DFT results

crystal & system & method & remark & result \\
\hline
gaseous B(NH2)3 & name: triaminoborane & ωB97M-V//ωB97X-D3(BJ) & - & change in the cation's energy on relaxing from the neutral's geometry -0.13 eV \\
hydroxylated (-111) surface of monoclinic HfO$_{2}$ with 2.3 terminal OH/nm² and 2.3 bridging OH/nm² & band of the O-H stretch of hydrogen-bonded OH bonded to two Hf (one mode per cell) at the reacting site after the step O-H* + SiMe3Cl → O-SiMe3* + HCl, lateral cell size 1.3 nm² & PBEsol & such values missed their lab check in r2SCAN+rVV10; the product may have lower forms & harmonic wavenumber 3181 cm-1 \\
adsorbed SiCl$_{3}$F on silicon-terminated MoSi$_{2}$(10-11) (hexagonal polymorph) & - & optB88-vdW//rev-vdW-DF2 & the same calculation in rev-vdW-DF2 missed its lab check & adsorption energy (negative if bound) -0.52 eV; formation energy (against HF(g), SiH4(g), HCl(g) and H2(g)) -4.28 eV \\
scandium and phosphorus co-doped tetragonal-phase Hf$_{0.5}$Zr$_{0.5}$O$_{2}$ (P42/nmc), at 3.12% and 3.12% of cation sites, respectively & unstressed, disorder represented by a single Hf$_{15}$Zr$_{15}$ScPO$_{64}$ quasirandom cell & PBEsol & not checked against measurements & mean optical permittivity 5.30 \\
a-SiO$_{2}$ (4.1 OH/nm²) & surface O atom (bonded to H and Si, and to Ta of the adsorbate; donating an H bond to O; 0.1 Å below the adsorbate-free surface's top heavy atom) beside intact adsorbed TaF5, coverage = 0.69/nm2 & r2SCAN ΔSCF on r2SCAN+rVV10 geometries & its lab check passed, but had no case like this; one small patch, and a learned potential made the glass; the surface is metastable, as it has a lower form & core-level O 1s binding energy (from the vacuum level of the adsorbate-free surface, calibrated to one measured line) 539.19 eV; core-level O 1s binding-energy shift (relative to the substrate's own line) 0.98 eV; initial-state part of the O 1s shift (relative to the substrate's own line) 0.83 eV; final-state (screening) part of the O 1s shift (relative to the substrate's own line) 0.15 eV \\
clean (111) facet of Cu$_{2}$O & ordered monolayer of the thiol C6H5F9S (R-SH → RS* + H*, R = 1H,1H,2H,2H-perfluorohexyl, H* on a surface anion), grafting density 2.15 molecules/nm², 2 per simulation cell & rev-vdW-DF2 & this kind of calculation missed its lab check; such changes were mostly too negative; a non-stoichiometric surface may be more stable; includes a rearrangement of the surface & change in work function on coating (the step in the vacuum level, with no band bending) -0.24 eV \\
m-ZrO$_{2}$(-111) hydroxylated with 4.5 bridging OH nm⁻² & tetrakis(dimethylamido)hafnium adsorbed on a full inhibitor layer of butylphosphonic acid (bound by BuPO3H2 + OH* → PC4H10O3* + H2O; 4.5 per nm²), less one molecule per cell,, lateral cell area: 1.33 nm² & transition-state theory on rev-vdW-DF2//r2SCAN+rVV10 & not checked against measurements; the reference layer relaxed to a lower form; with estimated vibrations & Arrhenius activation energy of molecular desorption (250 °C) 0.67 eV; log10 of the rate constant of molecular desorption in s⁻¹ (150 °C) 11.1; log10 of the rate constant of molecular desorption in s⁻¹ (250 °C) 12.6 \\
one additional F atom incorporated in an amorphous Ti$_{35}$Al$_{15}$N$_{50}$ matrix & in one cell, at the most stable site, with nearby atoms Al 1.82, Al 1.97, Ti 2.27 Å away & r2SCAN & a learned potential made the glass & Bader charge of F -0.94 e; rough partial volume of F -0.5 Å³; largest displacement of a host atom (one of N) 0.20 Å \\